| Crystal | Case | Method | Remark | Result |
|---|---|---|---|---|
| sapphire (Al2O3) | substitutional germanium on the aluminum site neighboring substitutional germanium on the aluminum site, charge +1, spin 1/2, about C3 symmetry, nucleus: Ge with 3 O at 1.89 Å, part of the defect and with the most spin | DD-PBE0 on HSE06 geometries | this charge is never the stable one; the isotropic part lacks core polarization | isotropic ⁷³Ge hyperfine constant -1598 MHz; anisotropic ⁷³Ge hyperfine coupling constant b (A∥ = a + 2b) -4.18 MHz |
| reaction MoH2* + H* → MoH* + H2* on Mo/Si-terminated tetragonal MoSi2(110) | - | harmonic transition-state theory on rev-vdW-DF2 | this method missed its lab check on barriers; the saddle has no imaginary mode on a rigid slab | 200 °C forward rate constant per site at unit coverages, log10(k/s⁻¹) 5.7; 300 °C forward rate constant per site at unit coverages, log10(k/s⁻¹) 6.8; 400 °C forward rate constant per site at unit coverages, log10(k/s⁻¹) 7.7; 300 °C reverse rate constant per site at unit coverages, log10(k/s⁻¹) 12.6 |
| SiMe3Cl adsorbed on fluorinated monoclinic ZrO2(001), with 7.5 bridging F per nm² | molecular adsorbate, areal density 0.93 nm⁻² | HSE06-D3//r2SCAN+rVV10 | not checked against measurements; at best metastable, as a reacted form is lower in r2SCAN+rVV10 | ΔE_ads (negative means binding) -0.90 eV |
| gas-phase oxidative addition of H2S to Ru(CO)4 to form RuH(SH)(CO)4 | - | transition-state theory with Eckart tunneling on PW6B95-D3(BJ)//ωB97X-D3(BJ) | the same calculation in ωB97M-V missed its lab check on rates; overstated, as the saddle lies below the reactants; may be far slower at low pressure | log10 of the high-pressure-limit rate constant (cm³ molecule⁻¹ s⁻¹) at 100 °C -11.5; log10 of the high-pressure-limit rate constant (cm³ molecule⁻¹ s⁻¹) at 200 °C -11.9; log10 of the high-pressure-limit rate constant (cm³ molecule⁻¹ s⁻¹) at 300 °C -12.1; log10 of the high-pressure-limit rate constant (cm³ molecule⁻¹ s⁻¹) at 400 °C -12.2 |
| reaction Ni(dmap)2* → Ni(CH3N(CH3)CHCH(CH3)O)(dmap)* + H* on Ni/Si-terminated NiSi(111) precovered with 7.8 Ni per nm² | 1.54 nm² cell, dmap: 1-dimethylamino-2-propoxide | rev-vdW-DF2 | this method missed its lab check on clean surfaces' barriers | energy barrier for the surface reaction from the adsorbed initial state 1.58 eV; Ea,app (from the gas-phase reactant) -1.67 eV |
| amorphous In-Ga-Zn-O (In:Ga:Zn = 3:2:1) | O atom (bonded to 1 In, 1 Ga and 1 Zn; 2.71 Å from the defect) at an O vacancy holding one H (charge -1; as H on metal; the missing O was bonded to 2 In and 2 Ga; nearest metals Ga at 1.6 Å, In at 2.1 Å, Ga at 2.2 Å, In at 2.8 Å and Zn at 3.4 Å) | r2SCAN meta-GGA | such values missed their lab check; a learned potential made the glass; it may ionize in a larger cell; metals trap two of the electrons, and in HSE06 such forms are almost never as stable as charge +1 | ¹⁷O quadrupole coupling constant (C_Q) 6.05 MHz; electric field gradient asymmetry parameter 0.39 |
| fluorinated m-ZrO2(-111), F areal density 18.0 × 10¹⁴ cm⁻² | reaction Zr(NH2)2* + 2 F* → Zr vacancy + ZrF2(NH2)2(g) at a top Zr atom (originally bonded to 6 F; already out on the surface, 6.4 Å from its lattice site), reconstructed surface, 1.33 nm² cell | HSE06-D3(BJ)//r2SCAN+rVV10 | not checked against measurements; a state may be metastable; includes a rearrangement of the surface; the surface has many rebuilt forms, and lower ones may exist; the surface is metastable, as it has a lower form | E_des of the etch product 3.16 eV |
| the reaction Ni(CH2CHCH2)Cp(g) + 1/3 HCHO(g) → Ni(s) + 5/3 CpH(g) + 1/3 H2O(g) | - | ωB97M(2) with measured sublimation enthalpies | the same calculation in ωB97M-V missed its lab check | heat of reaction at 298 K (ΔH) 0.74 eV |